Task: estimate the vdW-DF-C09 result for Ta2Mo2S7Te (space group P3m1) (under uniaxial strain of +1% in the [1-100] direction).
Answer: theoretical band gap Eg 0.00 eV

Task: estimate the PBEsol result for CaPb3Ge2O8 (space group C2) (under uniaxial strain of +0.5% in the [010] direction).
Answer: theoretical band gap Eg 2.87 eV

Q: What does HSE06 give for Cs4Rb2SbP (space group P-6m2)?
A: The theoretical band gap Eg is 0.52 eV.

Q: What does r2SCAN give for NbPt3S3Se5 (space group P3m1) (under uniaxial strain of +2.25% in the [0001] direction)?
A: The theoretical band gap Eg is 0.00 eV.

Task: estimate the HSE06 result for BaSr5ZrO8 (space group Immm).
Answer: theoretical band gap Eg 4.85 eV

Q: What does HSE06 give for SrCaIrAuIn4 (space group P1) (+2% biaxial (001) strain at constant perpendicular cell length)?
A: The theoretical band gap Eg is 0.00 eV.

Q: What does rVV10 give for C11H20N2O3 (space group P1)?
A: The theoretical band gap Eg is 4.63 eV.

Q: What does HSE06 give for Pb4SSe2Te (space group F222) (+1.5% biaxial strain in the (110) plane)?
A: The theoretical band gap Eg is 0.44 eV.